According to r2SCAN, BaPd2Ge [P63/mmc] has a cell volume per atom of 23.6 Å³/atom.
At the PBEsol level, WPt3 [P63/mmc] shows a cell volume per atom of 15.1 Å³/atom.
At the PET-OMat-S (machine-learned potential) level, Be4Si4SbNAs6 [P1] shows a cell volume per atom of 18.3 Å³/atom.
According to PET-MAD-S 1.6 (machine-learned potential), Cs2KRbAs6 [Fmm2] has a cell volume per atom of 37.3 Å³/atom.
According to PBEsol, NaSr3PbB3N6 [R-3m] has a cell volume per atom of 15.0 Å³/atom.
According to PET-MAD-S 1.6 (machine-learned potential), Cu2BeGeSe3Te [Cm] has a cell volume per atom of 21.6 Å³/atom.
According to r2SCAN, TaCrAlC [P63mc] has a cell volume per atom of 12.7 Å³/atom.
According to HSE06, Na4Ag2SbBi [Amm2] has a cell volume per atom of 27.2 Å³/atom.
At the optB88-vdW level, InGaTeS [Ima2] shows a cell volume per atom of 27.6 Å³/atom.
According to PET-OMAD-S (machine-learned potential), Ta2Ti2Cu3 [P3m1] has a cell volume per atom of 14.4 Å³/atom.
At the r2SCAN+rVV10 level, Cd2Sn4SeS5 [Amm2] shows a cell volume per atom of 23.7 Å³/atom.
At the MACE-MPA-0 (machine-learned potential) level, VW3Co4Ge4 [Pm] shows a cell volume per atom of 13.2 Å³/atom.
According to vdW-DF3-opt1, ScFe2SiC [Cmcm] has a cell volume per atom of 11.9 Å³/atom.
At the r2SCAN level, In4NP3 [P3m1] shows a cell volume per atom of 23.1 Å³/atom.
At the PBEsol level, Pt3AgAuCu2 [P1] shows a cell volume per atom of 14.5 Å³/atom.
According to PBEsol, RbAg3Te2 [C2/m] has a cell volume per atom of 34.3 Å³/atom.